Simulation summary

Task: estimate the r²SCAN+rVV10 result for a C atom (bonded to 3 H and C) of intact adsorbed Si(nPr)(OMe)3 on clean Mo(110) surface (coverage 0.65 × 10¹⁴ cm⁻²) (remark: at best metastable, as a reacted form is lower).
Answer: interatomic distance between bonded C and H atoms 1.09 Å, bond distance R(C–C) 1.52 Å and z coordinate relative to the highest non-hydrogen atom of the slab without adsorbate 6.9 Å

Q: What does r²SCAN+rVV10 give for a C atom (bonded to 3 H and O) of intact adsorbed MeOH on bare Pt(111) (coverage 0.94 per nm²)?
A: The interatomic distance between bonded C and H atoms is 1.09 Å, the interatomic distance between bonded C and O atoms is 1.44 Å and the z coordinate relative to the highest non-hydrogen atom of the slab without adsorbate is 3.0 Å.